Compound & Space group & System & Functional & Remark & Result \\
\hline
SrTi2HfO6 & R32 & - & HSE06 hybrid DFT & - & largest local spin magnetic moment μ_spin 0.631 Bohr magnetons \\
Na2Mn2Ag3O6 & P-31m & - & PBE+U & - & magnetic moment per atom 0.54 μ_B/atom \\
Ge4SSe7 & P3m1 & - & GGA-PBEsol & - & electronic DOS in a window of about ±0.4 eV centered on the Fermi energy 0.303 states/eV per atom \\
thortveitite-type Mg2As2O7 & C2/m & - & GGA-PBE & - & theoretical smallest direct gap 3.220 eV \\
Au9InSn2 & P2 & - & r2SCAN meta-GGA & - & unit cell dimension a 5.713 Å; b-axis lattice constant 5.196 Å; lattice parameter c 7.662 Å; crystal density 15.56 g/cm^3; average nearest-neighbor distance ⟨d_NN⟩ 2.873 Å; conventional-cell β 94.36 deg \\
ZrSe2 & P-3m1 & - & r2SCAN+rVV10 & - & volume per atom 25.7 Å³ per atom \\
Sr2HfTiO6 & P4/mmm & at a pressure of 20 GPa & GGA-PBE & - & volume per atom 12.0 Å³ per atom \\
RbKPtI6 & F-43m & - & GGA-PBE & doubtful: it includes the strain energy of another functional's geometry & formation enthalpy -0.88 eV per atom \\